{"compound": "Cr2O9W2", "space_group": "C2/c, No. 15", "method": "r²SCAN", "formation energy [eV/atom]": -2.30}
{"compound": "CrTc2O2F7", "space_group": "C2/c", "method": "HSE06", "formation energy [eV/atom]": -2.38}
{"compound": "Pb2Ra5Te4", "space_group": "I4/mmm, No. 139", "method": "optB86b-vdW", "formation energy [eV/atom]": -1.33}
{"compound": "IrO4Sr", "space_group": "P2/c, No. 13", "method": "r²SCAN", "formation energy [eV/atom]": -1.59}
{"compound": "CdSb2Sn", "space_group": "Pmma, No. 51", "method": "r2SCAN+rVV10", "formation energy [eV/atom]": 0.00}
{"compound": "Ba3Bi6Cd2Mg4", "space_group": "C2/m, No. 12", "method": "r²SCAN", "formation energy [eV/atom]": -0.72}
{"compound": "Ag3GaO5Sn", "space_group": "Cmc2_1, No. 36", "method": "r2SCAN+rVV10", "formation energy [eV/atom]": -1.18}
{"compound": "F12K4SiTi", "space_group": "P-3m1, No. 164", "method": "r²SCAN", "formation energy [eV/atom]": -3.47}
{"compound": "Co3Se4", "space_group": "Cmce, No. 64", "method": "r²SCAN", "formation energy [eV/atom]": -0.24, "observed": "Co0.75Se (alloy, γ): formation enthalpy = -71.4 kJ/mol (873 K result recalculated to 298 K with estimated heat capacity, isopiestic vapour pressure)"}
{"compound": "Cr2Ir3Ti", "space_group": "Cmcm, No. 63", "method": "r²SCAN", "formation energy [eV/atom]": -0.50}
{"compound": "Co2Ga8Mn", "space_group": "Cmmm, No. 65", "method": "r²SCAN", "formation energy [eV/atom]": -0.15}
{"compound": "MgPtSn2", "space_group": "Imm2, No. 44", "method": "r²SCAN", "formation energy [eV/atom]": -0.42}
{"compound": "As2GeSr5", "space_group": "Cmc2_1, No. 36", "system": "ISPIN = 1", "method": "r²SCAN", "formation energy [eV/atom]": -1.06}
{"compound": "CHf6Zr2", "space_group": "P-3m1, No. 164", "method": "r²SCAN", "formation energy [eV/atom]": -0.24}
{"compound": "MgNPS2", "space_group": "Cmc2_1, No. 36", "method": "r2SCAN+rVV10", "formation energy [eV/atom]": -0.75}
{"compound": "CrSn4Ti2", "space_group": "C2/m, No. 12", "method": "r²SCAN", "formation energy [eV/atom]": -0.14}